formula & case & functional & remark & result \\
\hline
amorphous InGaZnO4 cooled from the melt at 270 K/ps & In atom (neighbours O at 2.08, 2.11, 2.14, 2.15 and 2.17 Å; nearest metal Zn at 2.84 Å; 5.93 Å from the defect) at an O vacancy holding one H (charge 0; as H on metal; the missing O was bonded to 2 In and 1 Ga; nearest metals Ga at 1.7 Å, In at 2.3 Å, In at 3.3 Å, Ga at 3.5 Å and Zn at 3.7 Å) & LAK on r2SCAN geometries & a learned potential made the glass; this form is never the stable one in HSE06 & site-projected s spin magnetisation (PAW sphere) 0.001 electrons; on-site p spin magnetisation within the PAW radius -0.002 electrons; local d spin magnetization in the PAW sphere 0.000 electrons \\
amorphous In-Zn-O with In:Zn = 1:2 & In atom (neighbours O at 2.09, 2.12, 2.13, 2.15 and 2.18 Å; nearest metal Zn at 3.03 Å; 6.41 Å from the defect) at an O vacancy holding one H (charge 0; as H on metal; the missing O was bonded to 1 In and 2 Zn; nearest metals Zn at 1.8 Å, Zn at 2.0 Å, In at 2.1 Å, In at 3.2 Å and Zn at 3.3 Å) & LAK on r2SCAN geometries & a learned potential made the glass; it may ionize in a larger cell; this form is never the stable one in HSE06 & site-projected s spin magnetisation (PAW sphere) 0.004 electrons; on-site p spin magnetisation within the PAW radius 0.002 electrons; local d spin magnetization in the PAW sphere 0.001 electrons \\
amorphous Ga-Zn oxide (Ga:Zn = 1:1) & O atom (neighbours Ga at 1.87 Å (which has 5 O), Zn at 1.92 Å (4 O), Zn at 1.95 Å (4 O); 5.95 Å from the defect) at an O vacancy holding one H (charge 0; as H on metal; the missing O was bonded to 2 Ga and 1 Zn; nearest metals Zn at 1.8 Å, Ga at 1.9 Å, Zn at 2.5 Å, Ga at 2.8 Å and Ga at 3.3 Å) & HSE06 on r2SCAN geometries & a learned potential made the glass; this form is never the stable one in HSE06 & site-projected s spin magnetisation (PAW sphere) 0.009 electrons; on-site p spin magnetisation within the PAW radius 0.059 electrons \\
amorphous In-Ga-Zn oxide (In:Ga:Zn = 1:3:6) & O atom (neighbours Ga at 1.80 Å (which has 3 O), Ga at 1.89 Å (4 O), Zn at 2.13 Å (4 O); 2.6 Å from the defect) at an O vacancy (charge +1; the missing O was bonded to 1 Ga and 3 Zn; nearest metals Ga at 1.8 Å, Zn at 1.9 Å, Zn at 2.1 Å, Zn at 2.6 Å and Ga at 3.1 Å) & HSE06 on r2SCAN geometries & a learned potential made the glass; this form is never the stable one in HSE06 & site-projected s spin magnetisation (PAW sphere) 0.012 electrons; on-site p spin magnetisation within the PAW radius 0.074 electrons \\
amorphous Ga-Zn-O with Ga:Zn = 5:1 & O atom (neighbours Ga at 1.86 Å (which has 5 O), Ga at 1.89 Å (3 O), Zn at 1.90 Å (4 O); 3.34 Å from the defect) at an O vacancy holding one H (charge 0; as H on metal; the missing O was bonded to 3 Ga; nearest metals Ga at 1.7 Å, Ga at 2.2 Å, Ga at 2.4 Å, Ga at 3.1 Å and Zn at 3.5 Å) & HSE06 on r2SCAN geometries & a learned potential made the glass; this form is never the stable one in HSE06 & site-projected s spin magnetisation (PAW sphere) 0.008 electrons; on-site p spin magnetisation within the PAW radius 0.073 electrons \\
amorphous In-Zn-O with In:Zn = 2:1 & O atom (neighbours Zn at 2.02 Å (which has 4 O), In at 2.09 Å (6 O), Zn at 2.09 Å (5 O), In at 2.16 Å (5 O); 2.66 Å from the defect) at interstitial H (charge 0; as H on metal; nearest metals Zn at 1.7 Å, In at 2.1 Å, Zn at 3.0 Å, Zn at 3.3 Å and In at 3.4 Å) & LAK on r2SCAN geometries & a learned potential made the glass; the structure isn't a minimum in HSE06; this form is never the stable one in HSE06 & site-projected s spin magnetisation (PAW sphere) 0.002 electrons; on-site p spin magnetisation within the PAW radius 0.071 electrons \\
amorphous Ga-Zn-O with Ga:Zn = 1:2 & Zn atom (neighbours O at 1.93, 1.95, 2.01 and 2.10 Å; nearest metal Zn at 2.76 Å; 5.08 Å from the defect) at an O vacancy (charge +1; the missing O was bonded to 1 Ga and 3 Zn; nearest metals Ga at 1.9 Å, Zn at 2.2 Å, Zn at 2.3 Å, Zn at 2.5 Å and Zn at 3.5 Å) & LAK on r2SCAN geometries & a learned potential made the glass; it may ionize in a larger cell; this form is never the stable one in HSE06 & site-projected s spin magnetisation (PAW sphere) 0.005 electrons; on-site p spin magnetisation within the PAW radius 0.004 electrons; local d spin magnetization in the PAW sphere 0.002 electrons \\
amorphous Ga-Zn-O with Ga:Zn = 1:5 & H atom (neighbours Zn at 1.67 Å (which has 3 O), Zn at 1.78 Å (4 O); nearest O at 2.46 and 2.71 Å) at interstitial H (charge 0; as H on metal; nearest metals Zn at 1.7 Å, Zn at 1.8 Å, Zn at 3.1 Å, Zn at 3.3 Å and Ga at 3.3 Å) & DFT-r2SCAN & a learned potential made the glass; the structure isn't a minimum in HSE06; this form is never the stable one in HSE06 & site-projected s spin magnetisation (PAW sphere) 0.075 electrons \\
amorphous In2O3 (a-In2O3) & In atom (neighbours O at 2.05, 2.10, 2.13, 2.15 and 2.27 Å; nearest metal In at 3.15 Å; 4.4 Å from the defect) at an O vacancy (charge +1; the missing O was bonded to 3 In; nearest metals In at 1.9 Å, In at 2.0 Å, In at 2.9 Å, In at 3.6 Å and In at 3.7 Å) & LAK on r2SCAN geometries & a learned potential made the glass; it may ionize in a larger cell; this form is never the stable one in HSE06 & site-projected s spin magnetisation (PAW sphere) 0.004 electrons; on-site p spin magnetisation within the PAW radius 0.003 electrons; local d spin magnetization in the PAW sphere 0.001 electrons \\
amorphous phase of In-Ga-Zn-O with 4:2:3 cation stoichiometry & In atom (neighbours O at 2.14, 2.16, 2.17, 2.21, 2.24 and 2.33 Å; nearest metal Zn at 3.15 Å; 2.84 Å from the defect) at interstitial H (charge 0; as H on metal; nearest metals Zn at 1.8 Å, Ga at 2.6 Å, Zn at 2.8 Å, In at 2.8 Å and In at 3.1 Å) & LAK on r2SCAN geometries & a learned potential made the glass; the structure isn't a minimum in HSE06; this form is never the stable one in HSE06 & site-projected s spin magnetisation (PAW sphere) -0.002 electrons; on-site p spin magnetisation within the PAW radius -0.003 electrons; local d spin magnetization in the PAW sphere 0.000 electrons \\
amorphous In-Ga-O with In:Ga = 3:1 & O atom (neighbours In at 2.03 Å (which has 4 O), In at 2.07 Å (5 O), In at 2.20 Å (6 O); 2.48 Å from the defect) at an O vacancy (charge +1; the missing O was bonded to 2 In and 1 Ga; nearest metals Ga at 1.8 Å, In at 2.1 Å, In at 2.7 Å, In at 2.9 Å and In at 3.7 Å) & HSE06 on r2SCAN geometries & a learned potential made the glass; this form is never the stable one in HSE06 & site-projected s spin magnetisation (PAW sphere) 0.003 electrons; on-site p spin magnetisation within the PAW radius 0.044 electrons \\
amorphous phase of In-Ga-Zn-O with 3:2:1 cation stoichiometry & O atom (neighbours Ga at 1.84 Å (which has 4 O), In at 2.15 Å (6 O), In at 2.22 Å (4 O); 5.13 Å from the defect) at an O vacancy (charge +1; the missing O was bonded to 1 In, 1 Ga and 1 Zn; nearest metals Zn at 2.1 Å, In at 2.4 Å, Ga at 2.4 Å, Ga at 2.6 Å and Zn at 3.2 Å) & DFT-r2SCAN & a learned potential made the glass; this form is never the stable one in HSE06 & site-projected s spin magnetisation (PAW sphere) 0.005 electrons; on-site p spin magnetisation within the PAW radius 0.075 electrons \\
amorphous phase of In-Ga-Zn-O with 2:1:1 cation stoichiometry & Zn atom (neighbours O at 1.94, 1.95, 2.05 and 2.27 Å; H at 1.67 Å; nearest metal In at 2.99 Å; 1.67 Å from the defect) at an O vacancy holding two H (charge +1; as two H on metals; the missing O was bonded to 1 In, 1 Ga and 2 Zn; nearest metals In at 1.8 Å, Zn at 2.2 Å, Zn at 2.2 Å, Ga at 2.3 Å and Zn at 3.5 Å) & LAK on r2SCAN geometries & a learned potential made the glass; the structure isn't a minimum in HSE06; this form is never the stable one in HSE06 & site-projected s spin magnetisation (PAW sphere) -0.013 electrons; on-site p spin magnetisation within the PAW radius 0.008 electrons; local d spin magnetization in the PAW sphere 0.080 electrons \\
amorphous phase of In-Ga-Zn-O with 1:1:4 cation stoichiometry & In atom (neighbours O at 2.07, 2.13, 2.17, 2.26, 2.34 and 2.35 Å; nearest metal Ga at 2.96 Å; 4.66 Å from the defect) at an O vacancy (charge +1; the missing O was bonded to 4 Zn; nearest metals Zn at 1.8 Å, Zn at 1.9 Å, Zn at 2.0 Å, Zn at 3.0 Å and Zn at 3.3 Å) & DFT-r2SCAN & a learned potential made the glass; it may ionize in a larger cell; this form is never the stable one in HSE06 & site-projected s spin magnetisation (PAW sphere) 0.005 electrons; on-site p spin magnetisation within the PAW radius 0.001 electrons; local d spin magnetization in the PAW sphere 0.000 electrons \\
amorphous phase of In-Ga-Zn-O with 1:1:2 cation stoichiometry & Zn atom (neighbours O at 1.93, 1.95, 1.95 and 2.12 Å; H at 1.96 Å; nearest metal Zn at 2.98 Å; 1.96 Å from the defect) at interstitial H (charge 0; as H on metal; nearest metals Zn at 1.7 Å, Zn at 2.0 Å, Ga at 2.6 Å, Ga at 3.3 Å and In at 3.3 Å) & DFT-r2SCAN & a learned potential made the glass; the structure isn't a minimum in HSE06; this form is never the stable one in HSE06 & site-projected s spin magnetisation (PAW sphere) -0.008 electrons; on-site p spin magnetisation within the PAW radius -0.005 electrons; local d spin magnetization in the PAW sphere 0.039 electrons \\
amorphous phase of In-Ga-Zn-O with 1:2:1 cation stoichiometry & O atom (neighbours Ga at 1.92 Å (which has 5 O), In at 2.15 Å (4 O), In at 2.21 Å (5 O), In at 2.38 Å (6 O); 3.55 Å from the defect) at an O vacancy holding one H (charge 0; as H on metal; the missing O was bonded to 1 In and 2 Zn; nearest metals Zn at 1.8 Å, Zn at 1.8 Å, In at 2.6 Å, Ga at 3.3 Å and Ga at 3.7 Å) & HSE06 on r2SCAN geometries & a learned potential made the glass; this form is never the stable one in HSE06 & site-projected s spin magnetisation (PAW sphere) 0.008 electrons; on-site p spin magnetisation within the PAW radius 0.084 electrons \\